Calculated properties

| Compound | Space group | Case | Theory | Remark | Change in germanium 2p binding energy from its perfect-crystal value [eV] |
|---|---|---|---|---|---|
| zinc-blende SiGe | F-43m | interstitial H next to interstitial H, an ordered alloy, charge 0, atom: Ge with 4 Si at 2.39 to 2.40 Å, 4.8 Å from the defect | PBEsol ΔSCF on r²SCAN geometries | such values missed their lab check; one k-point can split like atoms by about 0.3 eV | -0.03 |